First-principles data

DFT-PBE gives double perovskite Sr2CrMoO6 (Fm-3m) a heat of formation of -2.46 eV/atom.
r²SCAN+U+rVV10 predicts that Ba3Sr4V2O11 (I4/mmm) has a heat of formation of -2.98 eV/atom.
DFT-r2SCAN gives LiCoGaH5 (P2_1/m) a heat of formation of -0.14 eV/atom.
r²SCAN+U gives LaYCoAlO6 (P-1) (no spin) a heat of formation of -3.12 eV/atom.